DFT results

the reaction SiCl2* → SiCl* + Cl* on W(110)
functional: r²SCAN+rVV10//rev-vdW-DF2
remark: not checked against measurements
reaction energy with each species adsorbed separately: -1.49 eV

In-Ga-O in the amorphous phase (In:Ga at. ratio 1:2), In atom (with a share of the trapped electrons; neighbours O at 2.14, 2.18 and 2.31 Å; nearest metal Ga at 2.70 Å; 3.66 Å from the defect) at interstitial H (charge -1; as a hydroxyl; nearest metals In at 2.6 Å, In at 2.8 Å, Ga at 2.9 Å, Ga at 3.0 Å and Ga at 3.4 Å)
functional: r2SCAN
remark: a learned potential made the glass; metals trap two of the electrons, and in HSE06 such forms are almost never as stable as charge +1
increase in s-electron count within the atomic sphere relative to the same atom without the defect: 0.17

Si(100)-(2×1) slab with one H per dimer atom, after 1.7 HF molecules per nm² are adsorbed, surface area of 1.18 nm² per cell
functional: r²SCAN+rVV10
remark: a rebuilt layer, which a real surface needn't reach
mean Bader charge per added fluorine atom bonded to 1 Si: -0.88 e
mean F-Si bond length for added F bonded to 1 Si: 1.601 Å

amorphous HfO2 with 6.7 OH per nm², reaction [C5H7O2]* + Hf(NMe2)4 → NMe2* + [C5H7O2]Hf(NMe2)3* (Hf(NMe2)4 = tetrakis(dimethylamido)hafnium) at a full inhibitor layer of acetylacetone (enol) (bound by Hacac + OH* → C5H7O2* + H2O; 3.3 per nm²), less one molecule per cell,, 1.19 nm² cell
functional: HSE06-D3(BJ)//r²SCAN+rVV10
remark: not checked against measurements; one patch of a glass that a learned potential made; other bonds change too
reaction energy to the adsorbed products, relative to the separated reactants: -0.20 eV

SiH3Br adsorbed on Si-terminated hexagonal MoSi2(10-11)
functional: RPBE//rev-vdW-DF2
remark: the same calculation in rev-vdW-DF2 missed its lab check
adsorption energy E_ads (negative = bound): 0.16 eV
ΔE_form with SiH4, HBr and H2 gases as the energy reference: -0.52 eV

hexagonal Rh3Nb (P63/mmc, #194), single-crystalline, (11-20) top surface, in-plane current with I ⟂ [0001], specularity parameter p = 0 at all surfaces
functional: r²SCAN + a Boltzmann size-effect model
remark: not checked against measurements; its bulk resistivity comes from a calculation that missed its lab check
thin-film resistivity at 295 K and 5 nm thickness: 21.2 micro-ohm cm
thin-film resistivity at 295 K and 10 nm thickness: 16.5 micro-ohm cm
thin-film resistivity at 295 K and 20 nm thickness: 13.8 micro-ohm cm

amorphous SiO2 surface with an OH density of 4.1 nm⁻², reaction OH* + aniline → NHPh* + H2O, at a gas pressure of 10 Pa, in a 1.45 nm² simulation cell
functional: transition-state theory on ωB97M-V//r²SCAN+rVV10
remark: r2SCAN+rVV10 missed its lab check on sticking probabilities; one patch of a glass that a learned potential made; the slab has a lower form
Ea(from adsorbed state, 250 °C) in the Arrhenius rate law: 1.81 eV
log10 of the rate constant from the adsorbed state in s⁻¹ at 250 °C: -5.6
log10(k_−1/s⁻¹) for the reverse step at 250 °C: 9.0
log10 of the reaction probability per surface collision at 250 °C: -12.7

Si(001)-(2×1):H surface with SB steps of the rebonded type, bare only at the reaction site, reaction Ge2H6(g) → GeH3* + GeH3* (dissociative adsorption; GeH3 goes to the Ge atom and GeH3 to the Si atom) at two neighbouring rebonded atoms at a step's foot (bare Si and bare Ge), A = 4.73 nm² per surface cell
functional: transition-state theory on RPBE//r²SCAN+rVV10
remark: r2SCAN+rVV10 missed its lab check on barriers
log10 r (r in s⁻¹ per free site), from the gas phase at 1 Torr and 400 °C: -3.3
log10 r (r in s⁻¹ per free site), from the gas phase at 1 Torr and 600 °C: -2.2
log10 r (r in s⁻¹ per free site), from the gas phase at 1 Torr and 800 °C: -1.4
log10 r (r in s⁻¹ per free site), from the gas phase at 1 Torr and 1000 °C: -0.8

amorphous In-Ga-Zn oxide (In:Ga:Zn = 3:1:2), In atom (bonded to 5 O at 2.09 to 2.27 Å), defect-free, quenched sample 1
functional: r2SCAN
remark: such values missed their lab check, which had only other elements; a learned potential made the glass
¹¹⁵In C_Q: 254 MHz
electric field gradient asymmetry parameter: 0.74

bixbyite In2O3 (Ia-3), S on O's site, in its lowest form at each charge
functional: r2SCAN
remark: not checked against measurements
lowest eigenvalue of the elastic dipole tensor in charge state 0 (positive for lattice expansion): 10.8 eV
intermediate eigenvalue of the elastic dipole tensor in charge state 0 (positive for lattice expansion): 12.9 eV
highest principal component of the elastic dipole tensor, P_max (charge state 0, positive for expansion of the host): 19.9 eV

NiAl(110) (CsCl structure) roughened with 0.75 ML of native adatoms randomly placed on lattice sites, 2-sample average, 93 Å² lateral cell
functional: PBEsol + Boltzmann transport
remark: the same calculation in r2SCAN missed its lab check on pure metals
degree of diffuse electron scattering, 1 - p (0 when purely specular): 0.737
direction-averaged (ρ − ρ_bulk)·d per surface of a thick film: 10.15 μΩ cm nm
surface-scattering contribution to the resistivity–thickness product per surface, thick-film limit, current along [001]: 7.66 μΩ cm nm
surface-scattering contribution to the resistivity–thickness product per surface, thick-film limit, current along [1-10]: 12.64 μΩ cm nm

CH3CH(CH3)OH* → CH3CH(CH3)O* + H* step on the Al-terminated γ-TiAl(110) slab
functional: r²SCAN+rVV10//rev-vdW-DF2
remark: the same calculation in rev-vdW-DF2 missed its lab check; the slab's lower magnetic state isn't used
intrinsic activation energy of the surface step, from the adsorbed reactant: 0.45 eV
ETS relative to the gas-phase reactant: -0.48 eV

gaseous Ir(acac)(cod), name: (acetylacetonato)(1,5-cyclooctadiene)iridium
functional: ωB97M-V//ωB97X-D3(BJ)
C 2p AO contribution to the excess-electron MO (optimized anion): 62 %
O 2p AO contribution to the excess-electron MO (optimized anion): 23 %
H 1s AO contribution to the excess-electron MO (optimized anion): 9 %
fraction of the relaxed anion's excess-electron orbital outside the occupied free-atom shells: 6 %
excess-electron orbital RMS radius (optimised anion): 2.2 Å

the gas-phase dissociation TiCl3(NHMe) → TiCl3 + NHMe
functional: PBE0-D3(BJ)//ωB97X-D3(BJ)
remark: not checked against measurements
bond strength (BDE, 0 K): 3.14 eV

gaseous GeFCl2, name: dichlorofluorogermyl radical
functional: ωB97X-D3(BJ)
Hirshfeld charge q(Ge): 0.46 e
Hirshfeld charge q(F): -0.22 e
Hirshfeld partial charge on each chlorine atom: -0.12 e
Ge Hirshfeld spin population: 0.61
F Hirshfeld spin population: 0.08
Hirshfeld spin population per Cl atom: 0.15

β-Si3N4(0001) covered with NH2 (6.0 nm⁻²) and NH (6.0 nm⁻²), band of the symmetric N-H stretch of weakly hydrogen-bonded NH2 bonded to Si (one mode per cell) at the reacting site after the step N-H* + SiH3(NiPr2) → N-SiH3* + HNiPr2, in-plane cell area of 1.5 nm²
functional: rev-vdW-DF2
remark: not checked against measurements; the product may have lower forms
infrared intensity per cell for polarization perpendicular to the surface: 0.1 km/mol

a-InGaZnO4 (cooling rate 270 K/ps), O atom (bonded to 3 Ga at 1.85 to 1.92 Å), undefected host, quenched structure no. 2
functional: HSE06 on r²SCAN geometries
remark: such values missed their lab check; a learned potential made the glass
electric quadrupole coupling constant C_Q of the O-17 nucleus: 5.97 MHz

the gas-phase dissociative electron attachment e⁻ + Ti(O)H2 → TiH2⁻ + O
functional: CCSD(T)//ωB97X-D3(BJ)
remark: not checked against measurements; some of this molecule's thresholds have a large triples correction; a ground state's spin is unsure
reaction threshold energy from thermochemistry at 0 K: 6.71 eV

θ-Al2O3 (C2/m), Hf on Al's site next to Si on Al's site, charge -1, Cs symmetry
functional: HSE06 at r²SCAN's lattice
average distance between the defect Si atom and 3 neighboring O atoms: 1.719 Å

2H-aluminium nitride, carbon replacing aluminum (C_Al), charge -2, spin 1/2, about Cs symmetry, nucleus: Al with 4 N at 1.88 to 1.95 Å, 3.15 Å from the atom with the most spin, mean of 2 alike
functional: HSE06
remark: this charge is never the stable one; the isotropic part lacks core polarization
principal ²⁷Al hyperfine coupling of smallest magnitude: 40.6 MHz
intermediate-magnitude principal value of the ²⁷Al hyperfine tensor: 40.9 MHz
largest-magnitude principal component of A(²⁷Al): 48.8 MHz

reactant complex (RC) of the protolysis SiF4(g) + N2H4(g) → SiF3NHNH2(g) + HF(g), multiplicity = 1
functional: ωB97X-D3(BJ)
distance between the H and F atoms that become bonded in the reaction: 2.42 Å
Mayer bond order (MBO) of the H–F bond created during the reaction: 0.00

bare TiN(100), O atom (bonded to C, and to Ti of the surface; O-C 1.18 Å, O-surface Ti 2.25 Å; one of 2 alike) of intact adsorbed tricarbonyl(1,3-cyclohexadiene)ruthenium, coverage 0.86 per nm²
functional: RPBE ΔSCF on r²SCAN+rVV10 geometries
remark: its lab check passed, but had no case like this
O 1s binding energy (referenced to the Fermi level, calibrated to one measured line): 533.20 eV

rutile cell of 8 TiO2 formula units in which 2 Sc and 1 W occupy Ti sites, minimum-energy arrangement among those tried, cell and ions relaxed to zero stress, Imm2, a ≤ b along the undistorted rutile axes
functional: LDA
remark: not checked against measurements
a: 4.609 Å
cell parameter along the b axis: 4.609 Å
length of lattice vector c: 2.993 Å
cell volume divided by the number of formula units: 31.79 Å³
maximum lattice angle deviation from 90°: 0.9 °

the reaction cyclo[CCCH(O)CHCHCH]* → CCHCHCHCH(C)O* on Ru(10-15)
functional: harmonic transition-state theory on optB88-vdW//rev-vdW-DF2
remark: the same calculation in rev-vdW-DF2 missed its lab check on barriers
log10 of the rate constant of the forward reaction in s⁻¹ at 200 °C: 5.9
log10 of the rate constant of the forward reaction in s⁻¹ at 300 °C: 7.1
log10 of the rate constant of the forward reaction in s⁻¹ at 400 °C: 8.0
base-10 logarithm of the reverse reaction rate constant in s⁻¹ at 300 °C: 3.5

gaseous ReH4⁺, triplet, cation of: rhenium tetrahydride
functional: ωB97X-D3(BJ)
Hirshfeld charge q(Re): 0.86 e
Hirshfeld partial charge on each hydrogen atom: 0.04 e
Re Hirshfeld spin population: 1.97
Hirshfeld spin population per H atom: 0.01

gas-phase reaction AlBr3(PH3) → AlBr3 + PH3
functional: a collision-limit estimate on PBE0-D3(BJ)
remark: not checked against measurements
log10 of an upper bound on the high-pressure rate constant in s⁻¹ at 200 °C: 8.0
log10 of an upper bound on the high-pressure rate constant in s⁻¹ at 300 °C: 9.6
log10 of an upper bound on the high-pressure rate constant in s⁻¹ at 400 °C: 10.8

amorphous Ga2O3, Ga atom (bonded to 5 O; 3.91 Å from the defect) at an O vacancy (charge 0; the missing O was bonded to 2 Ga; nearest metals Ga at 1.3 Å, Ga at 1.6 Å, Ga at 3.0 Å, Ga at 3.5 Å and Ga at 3.7 Å)
functional: r2SCAN
remark: not checked against measurements; a learned potential made the glass; includes a lasting rearrangement of the glass; with the core hole its sign may differ
ΔEB(Ga 1s, initial state) with respect to the pristine-film Ga average: -0.65 eV
initial-state contribution to the Ga 1s binding energy shift, referenced to the same atom with no defect present: -0.19 eV

gas-phase reaction H2O + cyclo[CH2SiH2CH2SiH2] → CH3SiH2CH2SiH2OH, second reactant: a molecular model of a carbosilane ring of two Si; surface modeled: a low-k organosilicate
functional: transition-state theory with Eckart tunneling on PW6B95-D3(BJ)//ωB97X-D3(BJ)
remark: not checked against measurements
decadic logarithm of the reaction rate constant in cm³ per molecule per second at 100 °C in the high-pressure limit: -31.5
decadic logarithm of the reaction rate constant in cm³ per molecule per second at 200 °C in the high-pressure limit: -27.6
decadic logarithm of the reaction rate constant in cm³ per molecule per second at 300 °C in the high-pressure limit: -25.1
decadic logarithm of the reaction rate constant in cm³ per molecule per second at 400 °C in the high-pressure limit: -23.3

thermal ALD of RuSi on Ru/Si-terminated CsCl-type RuSi(110) from Ru(EtCp)2, then SiH3N(CH3)2, doses: 10 Pa for 2 s then 100 Pa for 10 s, with 5 s purges
functional: a mean-field microkinetic model on optB88-vdW//rev-vdW-DF2 (worse than guessing on published processes)
remark: this model missed its lab check; growth from the precursor alone may be false; the model has no sink for the precursor's carbon, so any that stays limits growth; no growth of RuSi, with solid C favoured; that may be false, as this functional puts deposition too far uphill
net areal density of Ru atoms added per cycle at 100 °C: 0.00 atoms/nm²
net areal density of Si atoms added per cycle at 100 °C: 0.00 atoms/nm²
net areal density of Ru atoms added per cycle at 200 °C: 0.00 atoms/nm²
net areal density of Si atoms added per cycle at 200 °C: 0.00 atoms/nm²

gas-phase dissociative ionization e⁻ + NiPr → iPr + N⁺ + 2 e⁻, parent molecule: isopropylnitrene
functional: B2GP-PLYP-D3(BJ)//ωB97X-D3(BJ)
remark: not checked against measurements
reaction threshold energy from thermochemistry at 0 K: 17.50 eV

reaction of adsorbed Al(N(CH3)2)2 with adsorbed IrCl(CO)3 to give adsorbed Al(N(CH3)2)2Cl and Ir(CO)3 on the Al/Ir-terminated (110) surface of IrAl
functional: harmonic transition-state theory on r²SCAN+rVV10//rev-vdW-DF2
remark: the same calculation in rev-vdW-DF2 missed its lab check on barriers; a lower path, on which other bonds change too, may exist; only an estimate, as no saddle converged
log10 of the forward rate coefficient in s⁻¹ per surface site at 200 °C, for unit coverages of the reactants: 7.7
log10 of the forward rate coefficient in s⁻¹ per surface site at 300 °C, for unit coverages of the reactants: 8.8
log10 of the forward rate coefficient in s⁻¹ per surface site at 400 °C, for unit coverages of the reactants: 9.6
log10 of the reverse rate coefficient in s⁻¹ per surface site at 300 °C, for unit coverages of the reacting species: 2.0

cubic tantalum monocarbide (Fm-3m, #225), copper diffusion by exchange with a vacancy, C-site substitutional–vacancy pair, vacancy also on the C site
functional: r2SCAN
remark: this method missed its lab check
Ea for diffusion at constant cv: 2.74 eV